DFT results

When a Zn atom (bonded to 3 O and 1 H; to 4 O without the defect; 1.78 Å from the defect) at an O vacancy holding two H (charge 0; as two H on metals; the missing O was bonded to 1 In, 1 Ga and 2 Zn; nearest metals Ga at 1.8 Å, Zn at 2.0 Å, In at 2.2 Å, Zn at 2.3 Å and In at 3.6 Å) in a-InGaZnO4 (cooling rate 270 K/ps) is calculated with r²SCAN (remark: not checked against measurements; a learned potential made the glass; with the core hole its sign may differ), the initial-state Zn 1s core-level shift (CLS) from the mean Zn binding energy in the defect-free film is 0.65 eV and the ΔEB(Zn 1s, initial state) with respect to the same site in the defect-free cell is 0.32 eV.